Q: What does LDA give for the (110) surface of CoAl$_{3}$ [P4/mmm] (3.9 Å thick film)?
A: The work function is 4.64 eV.

Task: estimate the HSE06 result for the (100) surface of Li4AgCl5 [I4/mmm] (5.6 Å film).
Answer: ionization energy 5.72 eV

Q: What does PBE give for the (100) surface of GeSiO$_{4}$ [P-42$_{1}$m] (6.5 Å thick film) (remark: doubtful: it includes the strain energy of another functional's geometry)?
A: The surface energy is 0.95 J/m².

Task: estimate the HSE06@PBE result for a sheet of Pb4SSe2Te [Cm] (2 layers) (remark: doubtful).
Answer: ionization energy 4.63 eV

Task: estimate the PBE result for Ga$_{Si}$ (site 1 of 3) in 6H-silicon carbide (Ga doping level: 4.17%).
Answer: lattice constant a 3.100 Å, lattice constant c 15.27 Å and change in volume per atom 0.841 %

Task: estimate the LDA result for P$_{Se}$ in SnGe$_{2}$SeTe$_{2}$ [P3m1] (substitution level 1/4) (remark: doubtful: it includes the strain energy of another functional's geometry).
Answer: substitution energy 0.82 eV

Q: What does rev-vdW-DF2 give for molybdenum trioxide-II [P2$_{1}$/m] (remark: doubtful)?
A: The hole mass (harmonic mean over directions) is 1.737 m_e.

Q: What does PBEsol give for the (10-10) surface of Ti$_{3}$CN$_{2}$ [P-3m1] (5.2 Å thick film) (remark: doubtful: it includes the strain energy of another functional's geometry)?
A: The surface energy is 3.46 J/m².

Q: What does PBE give for neutral V$_{Ge}$ in full-Heusler MnCo$_{2}$Ge (supercell size: 32 atoms)?
A: The density of states within about 0.4 eV of the Fermi level is 0.531 states/eV per atom, the net spin moment of the cell is 36.22 μB and the largest spin moment on one atom is 2.905 μB.

Task: estimate the PBEsol result for SrPbMgMoO6 [I-4].
Answer: mean electronic relative permittivity 6.132, long-wavelength refractive index (mean over directions) 2.476 and birefringence (extraordinary less ordinary index) 0.018

Task: estimate the PBEsol result for the Co_{Fe} defect (6-fold site) in rhombohedral Fe2BiTiO6 [No. 146] (1 in every 8 substituted) (remark: not the ground state).
Answer: substitution energy 0.56 eV

Task: estimate the PBE+SOC result for C$_{N}$ (site 4 of 5) in Ta$_{2}$CrV$_{2}$N$_{5}$ [P3m1] (C doping level: 20%).
Answer: density of states within about 0.4 eV of the Fermi level 0.425 states/eV per atom